Simulation summary

Within PET-MAD-S 1.6 (machine-learned potential), PbVZr (I4/mmm) is found to have a lowest optical phonon at the zone centre (negative if imaginary) of 44.18 cm⁻¹.
Ru₃Ge₂ (P3̄m1) was studied in GAM, where its volume equals 15.1 Å³ per atom.
GaZn₂BaGe (I4̄m2) (in the unit cell of BaAu₂GaGe) was studied in LDA (VWN), where its density of states within about 0.2 eV of the Fermi level equals 0.432 states/eV per atom.
Ni₂LaP₂ (I4/mmm) was studied in HSEsol+SOC, where its density of states within about 0.2 eV of the Fermi level equals 0.280 states/eV per atom.
Ni₂Rh₃ (C2/m) was studied in GGA-PBEsol, where its calculated band gap equals 0.00 eV.
PdPtTa₂ (Cmmm) was studied in r²SCAN, where its density of states within about 0.2 eV of the Fermi level equals 0.612 states/eV per atom and its mean Fermi velocity equals 5.643 10⁵ m/s.
Within r²SCAN, Be2Cd2ZnHgS6 (Cm) is found to have a shortest distance from Cd to its first shell of neighbours of 2.475 Å and a longest distance from Cd to its first shell of neighbours of 2.535 Å.
Within GGA-PBEsol, Sn3Ge3Se3STe2 (Cm) is found to have a volume of 25.3 Å³ per atom.
Within RPA@r2SCAN, RbAg₂PS₄ (I4̄2m) is found to have a formation energy of -0.65 eV per atom.
Within GGA-PBEsol, Ge₃Si₇ (R3m) is found to have a hole mass (harmonic mean over directions) of 0.178 m_e, a shear modulus (Hill average) of 58.78 GPa, a Young's modulus (Hill average) of 143.7 GPa, an elastic constant C11 of 172.9 GPa and an elastic constant C12 of 48.30 GPa.
Within rev-vdW-DF2, Au₂Y₃Si (P4/mmm) (in the unit cell of Y₃Au₂Ga) is found to have a calculated band gap of 0.00 eV.
Within GGA-PBEsol, ZnMg₅O₆ (R32) (+1% isotropic strain within the (0001) plane) is found to have a lowest optical phonon at the zone centre (negative if imaginary) of 179.2 cm⁻¹, a mean lattice thermal conductivity at 300 K of 24.39 W/(m K), a lattice thermal conductivity across the c axis at 300 K of 18.24 W/(m K), a lattice thermal conductivity along the c axis at 300 K of 36.70 W/(m K) and a mean lattice thermal conductivity at 300 K with a single isotope of each element of 25.11 W/(m K).
NbGdO₄ (I4₁/amd) (in the unit cell of GdVO₄) was studied in r²SCAN, where its lowest optical phonon at the zone centre (negative if imaginary) equals -92.30 cm⁻¹.
Within r2SCAN+rVV10, Ga₂Te₃ (R3̄m) (in the unit cell of In₂Te₃) is found to have a lowest optical phonon at the zone centre (negative if imaginary) of -89.91 cm⁻¹.
GaAg₃Sr (I4mm) was studied in GGA-PBEsol, where its lowest optical phonon at the zone centre (negative if imaginary) equals 11.96 cm⁻¹.
Within AM05, CuAgBa₂ (R3m) is found to have a lowest optical phonon at the zone centre (negative if imaginary) of 48.99 cm⁻¹.
AlInCu₂Se₄ (I4̄2m) was studied in evGW@r2SCAN, where its calculated smallest direct gap equals 0.851 eV.
Within r2SCAN+SOC, Mo₅Nb₃ (C2) is found to have a density of states within about 0.2 eV of the Fermi level of 0.503 states/eV per atom.
ZnMg₇ (Fm3̄m) was studied in PBEsol+D3, where its formation energy equals 0.03 eV per atom.
Al₂GaP₃ (I4̄m2) was studied in r²SCAN, where its lattice constant a equals 3.868 Å, its lattice constant c equals 16.37 Å, its density equals 2.937 g/cm³, its mean distance to the nearest neighbour equals 2.366 Å, its shortest distance from Al to its first shell of neighbours equals 2.365 Å and its longest distance from Al to its first shell of neighbours equals 2.368 Å.
GeSi₇C₈ (P4̄m2) was studied in GGA-PBEsol, where its hole mass (harmonic mean over directions) equals 0.505 m_e, its shear modulus (Hill average) equals 181.5 GPa, its Young's modulus (Hill average) equals 425.8 GPa, its elastic constant C11 equals 494.7 GPa and its elastic constant C12 equals 22.95 GPa.
Hf₄S₅Te₃ (Pm) (under uniaxial strain of +1.6% in the [100] direction, other dimensions fixed) was studied in r2SCAN+D3(BJ), where its calculated band gap equals 0.00 eV.
Cs2Li2PtO4 (C2/m) was studied in r²SCAN, where its density equals 6.811 g/cm³, its mean distance to the nearest neighbour equals 2.150 Å, its lattice constant a equals 12.74 Å, its lattice constant b equals 3.383 Å, its lattice constant c equals 6.396 Å and its β of the conventional cell equals 107.6 °.
Ga₂Ti₃HfN₂ (P3m1) was studied in r²SCAN, where its resistivity at 300 K equals 26.8 μΩ cm.
Within GGA-PBEsol, Y2LaGaN (P4/mmm) is found to have a density of states within about 0.2 eV of the Fermi level of 0.406 states/eV per atom, a shear modulus (Hill average) of 57.00 GPa, a Young's modulus (Hill average) of 140.1 GPa, an elastic constant C11 of 178.6 GPa, an elastic constant C12 of 51.58 GPa and an elastic constant C13 of 33.18 GPa.
In experiments on unstrained HgS (hexagonal, P3121), the band gap is 2.0 eV (300 K). Within HISS, α-HgS (+2.25% [0001]/[11̄00] shear strain) is found to have a calculated smallest direct gap of 3.007 eV.
Zn₂RhSc (I4/mmm) was studied in WC, where its density of states within about 0.2 eV of the Fermi level equals 0.324 states/eV per atom and its mean Fermi velocity equals 6.773 10⁵ m/s.
Within HSE, AlCuPdIr (F4̄3m) is found to have a formation energy of -0.62 eV per atom.
HfZrMo2 (Fm-3m) was studied in r²SCAN (remark: doubtful), where its electron-phonon coupling constant λ equals 3.179 and its electrons' mean free path at 300 K equals 1.121 nm.
TiNbGe (I4/mmm) was studied in GGA-PBEsol, where its volume equals 16.0 Å³ per atom.
Within WC+SOC, La2YO3 (P-3m1) is found to have a density of states within about 0.2 eV of the Fermi level of 0.480 states/eV per atom.
NiZrB₄ (Cmmm) was studied in HISS, where its calculated band gap equals 0.00 eV.